formula	system	theory	remark	result
amorphous InGaZnO₄ with a low mass density of 5.53 g cm⁻³	O atom (bonded to 2 In, 1 Ga and 1 Zn; 2.57 Å from the defect) at an O vacancy holding one H (charge +1; as H on metal; the missing O was bonded to 2 In, 1 Ga and 1 Zn; nearest metals Ga at 1.8 Å, In at 2.2 Å, In at 2.6 Å, Zn at 3.6 Å and Zn at 3.7 Å)	LAK on r2SCAN geometries	such values missed their lab check; a learned potential made the glass; includes a lasting rearrangement of the glass	quadrupole coupling C_Q of ¹⁷O 3.19 MHz
amorphous In-Zn oxide (In:Zn = 1:3)	O atom (bonded to 1 In and 3 Zn; 3.16 Å from the defect) at an O vacancy (charge 0; the missing O was bonded to 1 In and 3 Zn; nearest metals Zn at 1.4 Å, Zn at 1.8 Å, In at 2.0 Å, Zn at 2.5 Å and Zn at 3.1 Å)	LAK on r2SCAN geometries	such values missed their lab check; a learned potential made the glass; the structure isn't a minimum in HSE06	quadrupole coupling C_Q of ¹⁷O 2.61 MHz
amorphous Ga-Zn oxide (Ga:Zn = 5:1)	O atom (bonded to 3 Ga at 1.87 to 1.97 Å), defect-free, quenched sample 2	r2SCAN with semicore states	such values missed their lab check; a learned potential made the glass	quadrupole coupling C_Q of ¹⁷O 6.32 MHz
amorphous indium gallium zinc oxide with an atomic ratio of In:Ga:Zn = 3:1:2	O atom (bonded to 3 In and 1 Zn at 1.94 to 2.25 Å), non-defective cell, melt-quench realization 4	HSE06 on r2SCAN geometries	such values missed their lab check; a learned potential made the glass	quadrupole coupling C_Q of ¹⁷O 1.47 MHz
amorphous indium gallium zinc oxide with an atomic ratio of In:Ga:Zn = 1:1:2	O atom (bonded to 1 In and 2 Zn; 1.70 Å from the defect) at interstitial H (charge +1; as a hydroxyl; nearest metals Zn at 2.2 Å, Zn at 2.5 Å, In at 2.6 Å, In at 2.8 Å and In at 2.8 Å)	r2SCAN meta-GGA	such values missed their lab check; a learned potential made the glass	quadrupole coupling C_Q of ¹⁷O 3.42 MHz; field-gradient asymmetry η 0.24
amorphous indium gallium zinc oxide with an atomic ratio of In:Ga:Zn = 1:3:2	O atom (bonded to 2 Ga and 1 Zn; 2.58 Å from the defect) at an O vacancy (charge 0; the missing O was bonded to 2 Ga and 1 Zn; nearest metals Ga at 1.5 Å, Ga at 1.8 Å, Zn at 2.7 Å, Ga at 3.4 Å and Zn at 3.5 Å)	HSE06 on r2SCAN geometries	such values missed their lab check; a learned potential made the glass	quadrupole coupling C_Q of ¹⁷O 4.93 MHz
amorphous indium gallium zinc oxide with an atomic ratio of In:Ga:Zn = 1:1:4	O atom (bonded to 2 In, 1 Ga and 1 Zn; 2.83 Å from the defect) at an O vacancy holding one H (charge -1; as H on metal; the missing O was bonded to 1 In and 3 Zn; nearest metals Zn at 1.6 Å, Zn at 1.8 Å, In at 2.0 Å, Zn at 2.1 Å and Zn at 3.5 Å)	r2SCAN meta-GGA	such values missed their lab check; a learned potential made the glass; it may ionize in a larger cell; metals trap two of the electrons, and in HSE06 such forms are almost never as stable as charge +1	quadrupole coupling C_Q of ¹⁷O -2.63 MHz; field-gradient asymmetry η 0.15